Calculated properties

Mo32C15 (space group P2, monoclinic), spin-restricted; r²SCAN; V/N: 12.6 Å³/atom